PBEsol gives NbTa4Mo in P3m1 an ab-plane ρ × λ of 6.292 10⁻¹⁶ Ω m², a c-axis resistivity scaling figure of merit (ρ0λ) of 6.365 10⁻¹⁶ Ω m², a Poisson's ratio νH in the Hill approximation of 0.361, a speed of sound (longitudinal, polycrystalline) of 4.525 km/s, an aggregate shear-wave velocity VS of 2.108 km/s and a ΘD (elastic) of 273.9 K. PBEsol gives AgGa3 in P4/mmm an ab-plane ρ × λ of 6.568 10⁻¹⁶ Ω m², a c-axis resistivity scaling figure of merit (ρ0λ) of 11.24 10⁻¹⁶ Ω m², a Poisson's ratio νH in the Hill approximation of 0.425, a speed of sound (longitudinal, polycrystalline) of 3.363 km/s, an aggregate shear-wave velocity VS of 1.216 km/s and a ΘD (elastic) of 159.6 K. r2SCAN predicts that La2O in P4/mmm has an ab-plane ρ × λ of 9.326 10⁻¹⁶ Ω m² and a c-axis resistivity scaling figure of merit (ρ0λ) of 9.489 10⁻¹⁶ Ω m². r2SCAN gives Sc3Al in I4/mmm (on the lattice of Sc3Ga) an ab-plane ρ × λ of 28.28 10⁻¹⁶ Ω m² and a c-axis resistivity scaling figure of merit (ρ0λ) of 36.51 10⁻¹⁶ Ω m². r²SCAN+rVV10 predicts that ZrAgCu in P-6m2 has an ab-plane ρ × λ of 12.00 10⁻¹⁶ Ω m² and a c-axis resistivity scaling figure of merit (ρ0λ) of 8.575 10⁻¹⁶ Ω m². PBEsol predicts that TaInS2 in P-6m2 (+1.2% uniaxial strain along [0001]) has an ab-plane ρ × λ of 19.19 10⁻¹⁶ Ω m², a c-axis resistivity scaling figure of merit (ρ0λ) of 34.00 10⁻¹⁶ Ω m², an E_strained − E_unstrained of 1.337 meV atom⁻¹ and a uniaxial tensile stress (negative in compression) of 1.613 GPa. AM05 predicts that ZrHfRu in I4mm has an ab-plane ρ × λ of 7.946 10⁻¹⁶ Ω m² and a c-axis resistivity scaling figure of merit (ρ0λ) of 18.13 10⁻¹⁶ Ω m². PBEsol gives NbCo2B2 in I4/mmm an ab-plane ρ × λ of 9.234 10⁻¹⁶ Ω m², a c-axis resistivity scaling figure of merit (ρ0λ) of 5.002 10⁻¹⁶ Ω m², a Poisson's ratio νH in the Hill approximation of 0.243, a speed of sound (longitudinal, polycrystalline) of 8.247 km/s, an aggregate shear-wave velocity VS of 4.805 km/s and a ΘD (elastic) of 750.7 K. r2SCAN predicts that LaCa in R-3m has an ab-plane ρ × λ of 10.88 10⁻¹⁶ Ω m² and a c-axis resistivity scaling figure of merit (ρ0λ) of 14.50 10⁻¹⁶ Ω m². LAK predicts that α-Al (-1.2% uniaxial strain along [111]) has an ab-plane ρ × λ of 5.400 10⁻¹⁶ Ω m², a c-axis resistivity scaling figure of merit (ρ0λ) of 5.759 10⁻¹⁶ Ω m², an E_strained − E_unstrained of 0.983 meV atom⁻¹ and a uniaxial tensile stress (negative in compression) of -1.444 GPa. r2SCAN predicts that Hf2InN in R-3m has an ab-plane ρ × λ of 16.54 10⁻¹⁶ Ω m² and a c-axis resistivity scaling figure of merit (ρ0λ) of 16.97 10⁻¹⁶ Ω m². r2SCAN gives La3C in R-3m (on the lattice of Y3C) an ab-plane ρ × λ of 13.42 10⁻¹⁶ Ω m² and a c-axis resistivity scaling figure of merit (ρ0λ) of 12.46 10⁻¹⁶ Ω m². r2SCAN gives BaRhAu2 in R-3m an ab-plane ρ × λ of 11.47 10⁻¹⁶ Ω m² and a c-axis resistivity scaling figure of merit (ρ0λ) of 58.95 10⁻¹⁶ Ω m². PBEsol predicts that ZrAs in P63mc has an ab-plane ρ × λ of 10.39 10⁻¹⁶ Ω m², a c-axis resistivity scaling figure of merit (ρ0λ) of 10.71 10⁻¹⁶ Ω m² and an energy difference ΔE with respect to the P63/mmc phase of 882.0 meV atom⁻¹. PBEsol predicts that MgLaSn in P4/nmm has an ab-plane ρ × λ of 21.49 10⁻¹⁶ Ω m², a c-axis resistivity scaling figure of merit (ρ0λ) of 31.32 10⁻¹⁶ Ω m², a Poisson's ratio νH in the Hill approximation of 0.276, a speed of sound (longitudinal, polycrystalline) of 4.085 km/s, an aggregate shear-wave velocity VS of 2.272 km/s and a ΘD (elastic) of 249.6 K. r2SCAN predicts that TaCu2Al in P4mm has an ab-plane ρ × λ of 10.87 10⁻¹⁶ Ω m² and a c-axis resistivity scaling figure of merit (ρ0λ) of 12.11 10⁻¹⁶ Ω m². r2SCAN gives TaPt2Ag in I4/mmm an ab-plane ρ × λ of 29.92 10⁻¹⁶ Ω m² and a c-axis resistivity scaling figure of merit (ρ0λ) of 24.73 10⁻¹⁶ Ω m². r2SCAN gives Ir2Au in I4/mmm (on the lattice of Ir2Pt) an ab-plane ρ × λ of 6.417 10⁻¹⁶ Ω m² and a c-axis resistivity scaling figure of merit (ρ0λ) of 6.651 10⁻¹⁶ Ω m². PBEsol predicts that BaInGe in P3m1 has an ab-plane ρ × λ of 23.89 10⁻¹⁶ Ω m² and a c-axis resistivity scaling figure of merit (ρ0λ) of 23.39 10⁻¹⁶ Ω m². PBEsol gives ZrAg5 in P-62m an ab-plane ρ × λ of 10.43 10⁻¹⁶ Ω m², a c-axis resistivity scaling figure of merit (ρ0λ) of 14.68 10⁻¹⁶ Ω m², a Poisson's ratio νH in the Hill approximation of 0.354, a speed of sound (longitudinal, polycrystalline) of 4.204 km/s, an aggregate shear-wave velocity VS of 2.001 km/s and a ΘD (elastic) of 258.6 K. PBEsol gives Ti4RhPd in P4/mmm an ab-plane ρ × λ of 10.54 10⁻¹⁶ Ω m², a c-axis resistivity scaling figure of merit (ρ0λ) of 23.38 10⁻¹⁶ Ω m², a Poisson's ratio νH in the Hill approximation of 0.310, a speed of sound (longitudinal, polycrystalline) of 5.975 km/s, an aggregate shear-wave velocity VS of 3.137 km/s and a ΘD (elastic) of 421.6 K. r2SCAN gives SiP in I4mm an ab-plane ρ × λ of 7.711 10⁻¹⁶ Ω m² and a c-axis resistivity scaling figure of merit (ρ0λ) of 60.88 10⁻¹⁶ Ω m². PBEsol predicts that Zr4RuPd in P4/mmm has an ab-plane ρ × λ of 10.17 10⁻¹⁶ Ω m², a c-axis resistivity scaling figure of merit (ρ0λ) of 17.62 10⁻¹⁶ Ω m², a Poisson's ratio νH in the Hill approximation of 0.319, a speed of sound (longitudinal, polycrystalline) of 5.131 km/s, an aggregate shear-wave velocity VS of 2.647 km/s and a ΘD (elastic) of 331.3 K. PBEsol gives CaIrB in P-6m2 an ab-plane ρ × λ of 12.52 10⁻¹⁶ Ω m², a c-axis resistivity scaling figure of merit (ρ0λ) of 29.76 10⁻¹⁶ Ω m², a Poisson's ratio νH in the Hill approximation of 0.347, a speed of sound (longitudinal, polycrystalline) of 4.695 km/s, an aggregate shear-wave velocity VS of 2.271 km/s and a ΘD (elastic) of 298.7 K. PBEsol gives Zr2NbRh in P4/mmm an ab-plane ρ × λ of 7.757 10⁻¹⁶ Ω m² and a c-axis resistivity scaling figure of merit (ρ0λ) of 12.13 10⁻¹⁶ Ω m². r2SCAN predicts that Li in Im-3m (-1.2% uniaxial strain along [001]) has an ab-plane ρ × λ of 9.676 10⁻¹⁶ Ω m², a c-axis resistivity scaling figure of merit (ρ0λ) of 9.655 10⁻¹⁶ Ω m², an E_strained − E_unstrained of -0.028 meV atom⁻¹ and a uniaxial tensile stress (negative in compression) of 0.041 GPa. PBEsol predicts that HfCdZn in P4/nmm has an ab-plane ρ × λ of 12.31 10⁻¹⁶ Ω m², a c-axis resistivity scaling figure of merit (ρ0λ) of 24.02 10⁻¹⁶ Ω m², a Poisson's ratio νH in the Hill approximation of 0.306, a speed of sound (longitudinal, polycrystalline) of 3.736 km/s, an aggregate shear-wave velocity VS of 1.977 km/s and a ΘD (elastic) of 248.7 K. r2SCAN gives ZnZr2Sn in I4/mmm an ab-plane ρ × λ of 11.32 10⁻¹⁶ Ω m² and a c-axis resistivity scaling figure of merit (ρ0λ) of 19.09 10⁻¹⁶ Ω m². PBEsol gives hcp Cd in P63/mmc an ab-plane ρ × λ of 12.27 10⁻¹⁶ Ω m² and a c-axis resistivity scaling figure of merit (ρ0λ) of 11.40 10⁻¹⁶ Ω m². PBEsol predicts that AgZrPd2 in P4/mmm (on the lattice of MgZrPd2) has an ab-plane ρ × λ of 11.80 10⁻¹⁶ Ω m² and a c-axis resistivity scaling figure of merit (ρ0λ) of 8.890 10⁻¹⁶ Ω m². PBEsol gives LaRu2GeSi in I4mm an ab-plane ρ × λ of 24.00 10⁻¹⁶ Ω m², a c-axis resistivity scaling figure of merit (ρ0λ) of 9.283 10⁻¹⁶ Ω m², a Poisson's ratio νH in the Hill approximation of 0.274, a speed of sound (longitudinal, polycrystalline) of 5.281 km/s, an aggregate shear-wave velocity VS of 2.945 km/s and a ΘD (elastic) of 373.8 K. PBEsol gives SrLaPt2P2 in P-3m1 an ab-plane ρ × λ of 17.98 10⁻¹⁶ Ω m², a c-axis resistivity scaling figure of merit (ρ0λ) of 669.6 10⁻¹⁶ Ω m², a Poisson's ratio νH in the Hill approximation of 0.314, a speed of sound (longitudinal, polycrystalline) of 4.298 km/s, an aggregate shear-wave velocity VS of 2.237 km/s and a ΘD (elastic) of 270.1 K.